First-principles data

monoclinic Ga2O3, K_Ga, q = -2 defects on Ga(oct) sites at 1E20/cm³, excl. free-carrier scattering by r2SCAN + T-matrix and Boltzmann transport (remark: this method missed its lab check on dopants that give free carriers; the defect's scattering is probably a little low; the longest shear waves are probably too slow) → average inverse relaxation time for phonon-defect scattering at 1 THz 0.80 ns⁻¹
cubic BAs (F-43m), Ni_B, [defect] = 1×10²⁰ cm⁻³, q = +1, ignoring scattering from mobile carriers by PBEsol (partly with r2SCAN force constants) + T-matrix and Boltzmann transport (remark: the same calculation in r2SCAN missed its lab check on dopants that give free carriers; rough, as its electronic state depends on the k-points; the force constants are rough; sensitive to a small gap between the defect's levels) → average inverse relaxation time for phonon-defect scattering at 1.5 THz 6.3 ns⁻¹, average inverse relaxation time for phonon-defect scattering at 2 THz 40 ns⁻¹, average inverse relaxation time for phonon-defect scattering at 3 THz 210 ns⁻¹, average inverse relaxation time for phonon-defect scattering at 4 THz 140 ns⁻¹, average inverse relaxation time for phonon-defect scattering at 6 THz 72 ns⁻¹, average inverse relaxation time for phonon-defect scattering at 8 THz 74 ns⁻¹
wurtzite ZnO (P63mc), Pb on Zn's site, neutral, 1e20 defects/cm³ by HSE06 (partly with r2SCAN force constants) + T-matrix and Boltzmann transport (remark: the same calculation in r2SCAN missed its lab check) → average inverse relaxation time for phonon-defect scattering at 1.5 THz 310 ns⁻¹, average inverse relaxation time for phonon-defect scattering at 2 THz 56 ns⁻¹, average inverse relaxation time for phonon-defect scattering at 3 THz 44 ns⁻¹, average inverse relaxation time for phonon-defect scattering at 4 THz 51 ns⁻¹
4H-SiC (P63mc), Rh on C's site, 4H polytype, quasi-cubic (k) C site, charge -1, Rh relaxed off the site, no free-carrier scattering, 1e20 defects/cm³ by r2SCAN + T-matrix and Boltzmann transport (remark: this method missed its lab check on dopants that give free carriers; the defect's scattering is probably a little low) → average inverse relaxation time for phonon-defect scattering at 2 THz 1.4 ns⁻¹, average inverse relaxation time for phonon-defect scattering at 3 THz 14 ns⁻¹, average inverse relaxation time for phonon-defect scattering at 4 THz 230 ns⁻¹, average inverse relaxation time for phonon-defect scattering at 6 THz 150 ns⁻¹, average inverse relaxation time for phonon-defect scattering at 8 THz 120 ns⁻¹, average inverse relaxation time for phonon-defect scattering at 12 THz 140 ns⁻¹
monoclinic ZrO2 (P2_1/c), C_O, 1×10²⁰ defects per cm³ on 3-coordinated O sites, each of charge -2, excluding phonon scattering by free carriers by HSE06 (partly with r2SCAN force constants) + T-matrix and Boltzmann transport (remark: the same calculation in r2SCAN missed its lab check on dopants that give free carriers; the defect's scattering is probably a little low; the host's anharmonic force constants fit less well than usual) → average inverse relaxation time for phonon-defect scattering at 1.5 THz 3.7 ns⁻¹, average inverse relaxation time for phonon-defect scattering at 2 THz 14 ns⁻¹, average inverse relaxation time for phonon-defect scattering at 3 THz 87 ns⁻¹, average inverse relaxation time for phonon-defect scattering at 4 THz 87 ns⁻¹, average inverse relaxation time for phonon-defect scattering at 6 THz 63 ns⁻¹, average inverse relaxation time for phonon-defect scattering at 8 THz 84 ns⁻¹
ZnSe, Si_Zn, [defect] = 1×10²⁰ cm⁻³, q = +2, ignoring scattering from mobile carriers by HSE06 (partly with r2SCAN force constants) + T-matrix and Boltzmann transport (remark: the same calculation in r2SCAN missed its lab check on dopants that give free carriers; the defect's scattering is probably a little low) → average inverse relaxation time for phonon-defect scattering at 0.5 THz 0.034 ns⁻¹, average inverse relaxation time for phonon-defect scattering at 1 THz 0.73 ns⁻¹, average inverse relaxation time for phonon-defect scattering at 1.5 THz 11 ns⁻¹, average inverse relaxation time for phonon-defect scattering at 2 THz 75 ns⁻¹, average inverse relaxation time for phonon-defect scattering at 3 THz 81 ns⁻¹
ZnInGaO4 (R3m), Sb on Zn's site, ordered model, charge +1, no free-carrier scattering, 1e20 defects/cm³ by r2SCAN + T-matrix and Boltzmann transport (remark: this method missed its lab check on dopants that give free carriers; the defect's scattering is probably a little low; the real, disordered material conducts heat much less well) → average inverse relaxation time for phonon-defect scattering at 0.5 THz 0.96 ns⁻¹, average inverse relaxation time for phonon-defect scattering at 1 THz 45 ns⁻¹
β-Si3N4, vanadium incorporated on the Si sublattice, [defect] = 1×10²⁰ cm⁻³, q = +1, ignoring scattering from mobile carriers by HSE06 (partly with r2SCAN force constants) + T-matrix and Boltzmann transport (remark: the same calculation in r2SCAN missed its lab check on dopants that give free carriers; the defect's scattering is probably a little low; this method makes the pure crystal's conductivity far too high) → average inverse relaxation time for phonon-defect scattering at 2 THz 0.40 ns⁻¹, average inverse relaxation time for phonon-defect scattering at 3 THz 4.3 ns⁻¹, average inverse relaxation time for phonon-defect scattering at 4 THz 9.0 ns⁻¹, average inverse relaxation time for phonon-defect scattering at 6 THz 80 ns⁻¹, average inverse relaxation time for phonon-defect scattering at 8 THz 87 ns⁻¹, average inverse relaxation time for phonon-defect scattering at 12 THz 69 ns⁻¹
GaN, Cr_Ga, charge state 0, 3 unpaired spins, defect concentration 1e20 cm⁻³ by HSE06 (partly with r2SCAN force constants) + T-matrix and Boltzmann transport (remark: the same calculation in r2SCAN missed its lab check; leaves out scattering by the defect's spin or reorientation; from a small supercell, whose images affect the defect strongly; the force constants are rough) → average inverse relaxation time for phonon-defect scattering at 1 THz 0.30 ns⁻¹, average inverse relaxation time for phonon-defect scattering at 1.5 THz 1.7 ns⁻¹, average inverse relaxation time for phonon-defect scattering at 2 THz 6.3 ns⁻¹, average inverse relaxation time for phonon-defect scattering at 3 THz 41 ns⁻¹, average inverse relaxation time for phonon-defect scattering at 4 THz 48 ns⁻¹, average inverse relaxation time for phonon-defect scattering at 6 THz 16 ns⁻¹
InP, Ni_i, 1 × 10²⁰ cm⁻³ defects in the +1 charge state, 1 unpaired electron each, excluding scattering by free carriers by PBEsol (partly with r2SCAN force constants) + T-matrix and Boltzmann transport (remark: the same calculation in r2SCAN missed its lab check on dopants that give free carriers; the defect's scattering is probably a little low; leaves out scattering by the defect's spin or reorientation; from a small supercell, whose images affect the defect strongly; sensitive to a small gap between the defect's levels) → average inverse relaxation time for phonon-defect scattering at 0.5 THz 0.052 ns⁻¹, average inverse relaxation time for phonon-defect scattering at 1 THz 2.4 ns⁻¹, average inverse relaxation time for phonon-defect scattering at 1.5 THz 60 ns⁻¹, average inverse relaxation time for phonon-defect scattering at 2 THz 56 ns⁻¹, average inverse relaxation time for phonon-defect scattering at 3 THz 40 ns⁻¹